Simulation summary

With r2SCAN+U, we obtain for the silver plutonium oxide AgPu4O12 (P-1) a mean Bader charge (Ag) of 1.17 e, a mean Bader charge (Pu) of 2.65 e and a mean Bader charge (O) of -0.98 e.
With r2SCAN+U, we obtain for Tl2VF6 (C2/m) a mean Bader charge (Tl) of 0.92 e, a mean Bader charge (V) of 2.42 e and a mean Bader charge (F) of -0.71 e.
With DFT-r2SCAN, we obtain for the Ni-Cu-Al compound NiCu2Al2 (C2/c) a mean Bader charge (Ni) of -1.48 e, a mean Bader charge (Cu) of -0.82 e and a mean Bader charge (Al) of 1.56 e.
Calculations on the cobalt indium germanide Co3InGe2 (P6/mmm) with DFT-r2SCAN yield a mean Bader charge (Co) of -0.17 e, a mean Bader charge (In) of 0.45 e and a mean Bader charge (Ge) of 0.02 e.
With DFT-r2SCAN, we obtain for the Sr-Au compound SrAu (P2_1/m) a mean Bader charge (Sr) of 1.35 e and a mean Bader charge (Au) of -1.35 e.
With r2SCAN+U, we obtain for MnCrO3 (P-1) a mean Bader charge (Mn) of 1.82 e, a mean Bader charge (Cr) of 1.88 e and a mean Bader charge (O) of -1.23 e.
With r2SCAN+rVV10, we obtain for C10H8Br2Cl2CuN2 (P2_1/c) a mean Bader charge (N) of -1.31 e, a mean Bader charge (H) of 0.12 e, a mean Bader charge (Cu) of 1.06 e, a mean Bader charge (C) of 0.20 e, a mean Bader charge (Br) of -0.05 e and a mean Bader charge (Cl) of -0.65 e.
Calculations on CsAlH4 (Pnma) with DFT-r2SCAN yield a mean Bader charge (Cs) of 0.85 e, a mean Bader charge (Al) of 2.27 e and a mean Bader charge (H) of -0.78 e.
With DFT-r2SCAN, we obtain for the Y-Mg-Hg compound YMgHg2 (Fm-3m) a mean Bader charge (Y) of 1.65 e, a mean Bader charge (Mg) of 1.52 e and a mean Bader charge (Hg) of -1.58 e.
Calculations on TlCdGaF6 (Imma) with DFT-r2SCAN yield a mean Bader charge (Tl) of 0.92 e, a mean Bader charge (Cd) of 1.52 e, a mean Bader charge (Ga) of 2.20 e and a mean Bader charge (F) of -0.77 e.
Calculations on the Ba-Sr-Ca compound Ba2Sr5Ca4 (C2/m) with DFT-r2SCAN yield a mean Bader charge (Ba) of 0.42 e, a mean Bader charge (Sr) of 0.65 e and a mean Bader charge (Ca) of -1.03 e.
With DFT-r2SCAN, we obtain for the barium strontium tungsten nitride Ba7Sr5W4N16 (P2_1) a mean Bader charge (Ba) of 1.43 e, a mean Bader charge (Sr) of 1.50 e, a mean Bader charge (W) of 2.26 e and a mean Bader charge (N) of -1.66 e.
With r2SCAN+U, we obtain for the thallium uranium fluoride Tl2UF7 (C2/c) a mean Bader charge (Tl) of 0.91 e, a mean Bader charge (U) of 3.19 e and a mean Bader charge (F) of -0.72 e.
With DFT-r2SCAN, we obtain for the Zr-Ir compound Zr5Ir (C2/m) a mean Bader charge (Zr) of 0.46 e and a mean Bader charge (Ir) of -2.28 e.
With DFT-r2SCAN, we obtain for the calcium copper germanide CaCuGe2 (Cmcm) a mean Bader charge (Ca) of 1.41 e, a mean Bader charge (Cu) of -0.32 e and a mean Bader charge (Ge) of -0.54 e.
With DFT-r2SCAN, we obtain for the cesium magnesium hydride Cs2MgH4 (I4/mmm) a mean Bader charge (Cs) of 0.75 e, a mean Bader charge (Mg) of 1.64 e and a mean Bader charge (H) of -0.79 e.
Calculations on B8Ge2H2K4O19 (C2/c) with DFT-r2SCAN yield a mean Bader charge (K) of 0.89 e, a mean Bader charge (Ge) of 2.51 e, a mean Bader charge (H) of 0.63 e, a mean Bader charge (B) of 2.42 e and a mean Bader charge (O) of -1.54 e.
Calculations on AsBe2H2K (Cmcm) with DFT-r2SCAN yield a mean Bader charge (K) of 0.82 e, a mean Bader charge (Be) of 1.61 e, a mean Bader charge (As) of -2.24 e and a mean Bader charge (H) of -0.90 e.
With r2SCAN+U, we obtain for the rubidium uranium tungsten oxide Rb2U3WO12 (C2/m) a mean Bader charge (Rb) of 0.93 e, a mean Bader charge (U) of 2.95 e, a mean Bader charge (W) of 3.27 e and a mean Bader charge (O) of -1.17 e.
With DFT-r2SCAN, we obtain for the Ti-Rh-Zn compound TiRh3Zn2 (P4/mmm) a mean Bader charge (Ti) of 1.55 e, a mean Bader charge (Rh) of -0.79 e and a mean Bader charge (Zn) of 0.41 e.
With DFT-r2SCAN, we obtain for the V-Ni-Ir compound VNiIr (Cm) a mean Bader charge (V) of 1.23 e, a mean Bader charge (Ni) of -0.18 e and a mean Bader charge (Ir) of -1.05 e.
With DFT-r2SCAN, we obtain for the magnesium scandium hafnium nitride MgSc2Hf3N6 (C2/m) a mean Bader charge (Mg) of 1.72 e, a mean Bader charge (Sc) of 1.79 e, a mean Bader charge (Hf) of 2.21 e and a mean Bader charge (N) of -1.99 e.
Calculations on the Y-Sc-Mg compound YScMg14 (P4/mmm) with DFT-r2SCAN yield a mean Bader charge (Y) of 0.84 e, a mean Bader charge (Sc) of 0.86 e and a mean Bader charge (Mg) of -0.12 e.
Calculations on Mg4RuPtSi2 (P-6m2) with DFT-r2SCAN yield a mean Bader charge (Mg) of 1.54 e, a mean Bader charge (Ru) of -2.94 e, a mean Bader charge (Pt) of -3.05 e and a mean Bader charge (Si) of -0.09 e.
Calculations on the magnesium titanium oxide Mg2Ti7O15 (P2_1/m) with r2SCAN+U yield a mean Bader charge (Mg) of 1.77 e, a mean Bader charge (Ti) of 2.30 e and a mean Bader charge (O) of -1.31 e.
Calculations on Na2Ba2B10O17(OH)2 (C2) with DFT-r2SCAN yield a mean Bader charge (Na) of 0.90 e, a mean Bader charge (Ba) of 1.67 e, a mean Bader charge (H) of 0.63 e, a mean Bader charge (B) of 2.43 e and a mean Bader charge (O) of -1.62 e.
Calculations on the rubidium thallium lead fluoride RbTlPbF4 (I4mm) with DFT-r2SCAN yield a mean Bader charge (Rb) of 0.91 e, a mean Bader charge (Tl) of 0.78 e, a mean Bader charge (Pb) of 1.51 e and a mean Bader charge (F) of -0.80 e.
Calculations on Li2ThSnSe4 (P2/m) with r2SCAN+rVV10 yield a mean Bader charge (Li) of 0.91 e, a mean Bader charge (Th) of 2.20 e, a mean Bader charge (Sn) of 0.96 e and a mean Bader charge (Se) of -1.24 e.
Calculations on SrMg5Si3 (Cmcm) with DFT-r2SCAN yield a mean Bader charge (Sr) of 1.43 e, a mean Bader charge (Mg) of 1.52 e and a mean Bader charge (Si) of -3.02 e.
With DFT-r2SCAN, we obtain for the sodium uranium neptunium nitride Na2UNpN4 (P2/m) a mean Bader charge (Na) of 0.84 e, a mean Bader charge (U) of 2.40 e, a mean Bader charge (Np) of 2.16 e and a mean Bader charge (N) of -1.56 e.
Calculations on the strontium cerium silver selenide SrCeAgSe3 (Cmcm) with r2SCAN+rVV10 yield a mean Bader charge (Ag) of 0.11 e, a mean Bader charge (Sr) of 1.54 e, a mean Bader charge (Ce) of 1.78 e and a mean Bader charge (Se) of -1.14 e.
Calculations on O15P5Sn2 (Pc) with DFT-r2SCAN yield a mean Bader charge (Sn) of 1.88 e, a mean Bader charge (P) of 3.88 e and a mean Bader charge (O) of -1.54 e.